* HfIr2Au (P4/mmm, No. 123), Mössbauer signal from 193Ir nuclei: r²SCAN Ir isomer shift δ (vs. Ir metal) -0.15 mm/s
* Ba10Cu5O17 (P-1, No. 2): r²SCAN shear modulus G 38.0 GPa, elastic modulus (E) 99.1 GPa, Poisson's ratio 0.31, ρ_calc 6.24 g/cm3, hydrostatic bulk modulus 83.6 GPa, A^U 0.21
* Rb3CePu2S6 (C2/m, No. 12): r²SCAN+rVV10 average Bader volume per Rb atom 27.9 Å³, average Bader volume per Ce atom 20.7 Å³, average Bader volume per Pu atom 21.0 Å³, average Bader volume per S atom 33.2 Å³
* Ba8Rh3Ag (R-3m, No. 166): r²SCAN+rVV10 elastic constant C11 30.2 GPa, elastic constant C12 11.8 GPa, elastic constant C13 8.8 GPa, elastic constant C33 10.9 GPa, elastic constant C44 5.2 GPa, elastic constant C14 1.6 GPa
* Cs3MgSn2Cl9 (P-3m1, No. 164): r²SCAN+rVV10 shifted to the HSE06 gap no(589 nm) 2.03, refractive index nc at 589 nm 2.04
* MgNi2RhB (P4/mmm, No. 123): r²SCAN unsigned quadrupole coupling constant (QCC) of Ni 10.1 MHz, maximum nickel nuclear quadrupole resonance (NQR) frequency 5.27 MHz, Rh-site Vzz -4.40 ×10²¹ V/m², Rh-site field-gradient asymmetry parameter 0.00, B-site Vzz -0.09 ×10²¹ V/m², B-site field-gradient asymmetry parameter 0.00
* CoTa2O6 (P42/mnm, No. 136): r²SCAN+U magnetization M 0.00 Bohr magnetons per atom
* K2CaSi4O10 (P-1, No. 2): r²SCAN shifted to the HSE06 gap long-wavelength index of refraction 1.52, electronic dielectric constant 2.32, index of refraction at 589 nm 1.53, optical birefringence (λ → ∞) 0.009, birefringence at a wavelength of 589 nm 0.009, Abbe number (νd) 73
* C10H8BiCl3N2 (P-1): r²SCAN+rVV10 electron effective mass mn* (density of states) 2.6 mₑ, effective conduction band density of states (300 K) 1.1e+20 cm⁻³, ΔE to next CB 0.03 eV, hole eff. mass 7.8 mₑ, m*_DOS,h 7.1 mₑ, effective density of states for holes at T = 300 K 4.8e+20 cm⁻³
* Ca2NiRh4As3 (P-4m2, No. 115): r²SCAN enthalpy of formation -0.76 eV atom⁻¹
* Al2O3 (C2/m, No. 12): r²SCAN NN Al–O separation 1.77 angstrom
* C12H18O2 (P-1, No. 2): r²SCAN+rVV10 effective electron mass along a direction 4° from [010] 2.1 mₑ, effective mass of conduction electrons along a direction inclined 14° to the reciprocal lattice vector a* 14 mₑ, effective electron mass at 14° to the ab-plane normal 36 mₑ